ωB97X-D3(BJ) run on the gas-phase abstraction NbF5 + SiH3 → NbF4 + SiH3F finished: Hirshfeld partial charge on the Nb atom of the first product = 1.03 e, distance between the newly bonded Si and F atoms in the second product = 1.61 Å, Si–F Mayer bond order in the second product (new bond) = 1.06, Hirshfeld charge on Si in the second product = 0.43 e